ordered In0.25Ga0.25Al0.5Sb0.75As0.25 (Cm) was studied in HSE, where its mean bond length at the Sb site for 4-fold coordination equals 2.690 Å and its mean bond length at the As site for 4-fold coordination equals 2.565 Å. CaMgAsO4F (C2/c) (at 12 GPa) was studied in RS-DDH, where its calculated band gap equals 8.49 eV. Within r²SCAN, MgZn8 (I4/mmm) is found to have a cell length a of 8.300 Å, a c-axis length of 3.891 Å, a crystal density of 6.782 g/cc and an avg. NN distance r_NN of 2.684 Å. Co4Ga3Ge (P4/mmm) (ε_[110] = +0.5%, uniaxial) was studied in r²SCAN, where its D(E) averaged from about 0.2 eV below to about 0.2 eV above E_F equals 0.389 states/eV per atom, its spin polarisation of the electronic states near the Fermi level equals 27.03 %, its maximum local spin moment equals 0.778 μ_B, its E_strained − E_unstrained equals 0.193 meV atom⁻¹ and its axial stress under uniaxial loading (tensile positive) equals 1.020 GPa. Within r²SCAN, ordered Mo0.25W0.75 (Immm) is found to have a cell length a of 3.163 Å, a unit-cell parameter b of 4.475 Å, a c-axis length of 8.953 Å, a crystal density of 16.96 g/cc, an avg. NN distance r_NN of 2.740 Å and a shortest Mo–neighbor distance in the first coordination shell of 2.740 Å. As2Sr (P21/m) was studied in HSE (remark: doubtful: it includes the strain energy of another functional's geometry), where its enthalpy of formation equals -0.84 eV/atom. Within r²SCAN+SOC, As2La3P (Immm) is found to have a V/N of 29.2 Å³/atom. ordered Na0.5Li0.5AuF4 (C2/m) ((001) in-plane biaxial strain of +2.4%) was studied in evGW@r²SCAN, where its calculated smallest direct gap equals 8.128 eV. Within r²SCAN, CaCl2Hg (R-3m) is found to have a min. optical phonon freq. at Γ (imag. as negative) of 17.00 cm^-1, a mean electronic dielectric constant ε_∞ of 3.106, a long-wavelength index of refraction (isotropic average) of 1.762 and a birefringence Δn (n_e − n_o) of -0.130. Within GGA-PBEsol, ordered Ba0.5Ca0.5ZrO3 (Imm2) is found to have an enthalpy of formation of -3.35 eV/atom. Within r²SCAN, NaCdAsO4 (I-4) is found to have an enthalpy of formation of -1.53 eV/atom. Within r²SCAN+D3(BJ)-ATM, Rb2AgZrOF5 (I4mm) (remark: without LO-TO splitting) is found to have a highest Γ-point phonon frequency of 799 cm^-1. As4Ca3Cd2 (C2/m) (keeping the Ca3Cd2P4 lattice) was studied in r²SCAN (remark: without LO-TO splitting), where its highest Γ-point phonon frequency equals 242 cm^-1. Within AM05, CuLaO2 (P63/mmc) is found to have a bulk modulus B_0 of 107 GPa. When CuLaO2 (delafossite, R-3m) is measured, the bulk modulus is 154 GPa (powder, 298 K, 3rd-order Birch-Murnaghan fit, high-pressure XRD). Within revTPSS, PtNiTe4 (C2/m) is found to have a D(E) averaged from about 0.2 eV below to about 0.2 eV above E_F of 0.497 states/eV per atom. ordered Ba0.25Sr0.5Ca0.25Se (P2/m) (ε_[100] = -1%, uniaxial) was studied in r²SCAN, where its min. optical phonon freq. at Γ (imag. as negative) equals 64.75 cm^-1. Within GGA-PBEsol, HfVW (P3m1) (keeping the TiVW lattice) is found to have a D(E) averaged from about 0.2 eV below to about 0.2 eV above E_F of 1.094 states/eV per atom, an average electron speed at the Fermi level of 3.452 10⁵ m/s, a Drude plasma energy ħω_p averaged over directions of 5.859 eV, an in-plane Drude plasma frequency of 5.598 eV, a bare c-axis plasma frequency ω_p,c of 6.348 eV and a direction-averaged resistivity scaling figure of merit (ρ_0λ) of 6.397 10⁻¹⁶ Ω m². Within GGA-PBEsol, Al2Pd3Sc (P4/mmm) is found to have an electrical resistivity at 300 K of 13.5 μΩ-cm. Within HISS, ordered Ba0.5Sr0.5PbO3 (Imm2) is found to have a calculated band gap of 1.23 eV. Within HISS, Mg3Pd2Pt (P4/mmm) is found to have a V/N of 15.6 Å³/atom. CuRh2 (I4/mmm) was studied in HISS, where its D(E) averaged from about 0.2 eV below to about 0.2 eV above E_F equals 0.775 states/eV per atom and its average electron speed at the Fermi level equals 4.736 10⁵ m/s. Within GGA-PBEsol, ordered Cs0.5Na0.5MgAs0.5P0.5 (Imm2) is found to have an enthalpy of formation of -0.61 eV/atom. Within HSE06+D3, BrI2La (Cmcm) ((010) in-plane biaxial strain of -1.5%) is found to have a min. optical phonon freq. at Γ (imag. as negative) of 46.00 cm^-1. Within BEEF-vdW, Cd2SnSiAs4 (I-42m) (+3.6% uniaxial strain along [100]) is found to have a V/N of 27.9 Å³/atom. Al4Ba3O9 (R-3m) was studied in r²SCAN, where its calculated smallest direct gap equals 4.746 eV. Within DFT-LDA, CuNiSb (P4/nmm) (keeping the RhNiSb lattice) is found to have a D(E) averaged from about 0.2 eV below to about 0.2 eV above E_F of 0.666 states/eV per atom. Within HSE, chalcopyrite silver gallium disulfide ((001) in-plane biaxial strain of -3%) is found to have a calculated smallest direct gap of 2.252 eV. When unstrained AgGaS2 (chalcopyrite, I-42d) is measured, the band gap is 2.75 eV. HfPt3S6Se2 (P3m1) was studied in r²SCAN+D3(BJ), where its V/N equals 20.3 Å³/atom. Within SCAN, L12 trinickel silicide is found to have an enthalpy of formation of -0.47 eV/atom. Measurements on Ni3Si (Pm-3m) find a formation enthalpy of -35.5 kcal/mol, or -0.385 eV/atom (β', cubic). Within HSE06+D3, In2SeS (P3m1) is found to have a calculated smallest direct gap of 1.503 eV. YInO3 (Pnma) (-1.5% biaxial strain in the (001) plane) was studied in HSE, where its cell length a equals 5.693 Å, its unit-cell parameter b equals 8.023 Å, its c-axis length equals 5.546 Å, its crystal density equals 6.600 g/cc, its avg. NN distance r_NN equals 2.157 Å and its shortest In–neighbor distance in the first coordination shell equals 2.123 Å. Re3S6Te2W (P3m1) was studied in rVV10 (remark: without LO-TO splitting), where its highest Γ-point phonon frequency equals 382 cm^-1.